Simulation summary

ωB97X-D3(BJ) run on intermediate of the gas-phase reaction Ru(C2H5)Cp(CO)2 + SiH3OH → Ru(OSiH3)Cp(CO)2 + C2H6, singlet, in which the incoming O or N is bound to a CO's carbon; second reactant: a molecular model of a lone silanol, in its smallest model; surface modeled: silica finished: Ru-C distance (bond that the reaction breaks) = 2.58 Å, Ru-C Mayer bond order (bond that the reaction breaks) = 0.25, H-O distance (bond that the reaction breaks) = 3.49 Å, H-O Mayer bond order (bond that the reaction breaks) = 0.00, Ru-O distance (bond that the reaction forms) = 2.87 Å, Ru-O Mayer bond order (bond that the reaction forms) = 0.00
ωB97X-D3(BJ) run on product complex of the gas-phase protolysis Ru(CH3)Cp(CO)2 + HCl → Ru(CH3)Cl(CO)2 + CpH, singlet spin state finished: Ru-C distance (bond that the reaction breaks) = 2.31 Å, Ru-C Mayer bond order (bond that the reaction breaks) = 0.81, H-Cl distance (bond that the reaction breaks) = 5.49 Å, H-Cl Mayer bond order (bond that the reaction breaks) = 0.00, Ru-Cl distance (bond that the reaction forms) = 2.41 Å, Ru-Cl Mayer bond order (bond that the reaction forms) = 0.72
ωB97X-D3(BJ) run on gas-phase reaction Ru(cyclo[CHCHCHCHN])(EtCp) + Si(CH3)(OSiH3)3 → Ru(cyclo[CHCHCHCHN])(CH3) + Si(OSiH3)3(cyclo[C(CH2CH3)CHCHCHCH]), second reactant: a molecular model of a methyl; surface modeled: a low-k organosilicate finished: Ru-C distance (new bond in the first product) = 2.03 Å, Ru-C Mayer bond order (new bond in the first product) = 0.99, Hirshfeld charge on the Ru in the first product = 0.39 e, Si-C distance (new bond in the second product) = 1.88 Å, Si-C Mayer bond order (new bond in the second product) = 0.92, Hirshfeld charge on the Si at the reaction site in the second product = 0.55 e
ωB97X-D3(BJ) run on transition state of the gas-phase silylation Ru(CH2CHCH2)2(cod) + Si2H6 → Ru(CH2CHCH2)(SiH3)(cod) + SiH3CH2CHCH2, singlet path; cod: 1,5-cyclooctadiene finished: Ru-C distance (breaking bond) = 2.19 Å, Ru-C Mayer bond order (breaking bond) = 1.14, Si-Si distance (breaking bond) = 3.65 Å, Si-Si Mayer bond order (breaking bond) = 0.02, Ru-Si distance (forming bond) = 2.38 Å, Ru-Si Mayer bond order (forming bond) = 0.91